First-principles data

OFR2 predicts that cubic GaMo4S8 has a spin magnetic moment μ_S on the molybdenum atom of 0.16 μB.

OFR2 gives molybdenum sesquisulfide [P2_1/m] a spin magnetic moment μ_S on the molybdenum atom of 0.00 μB.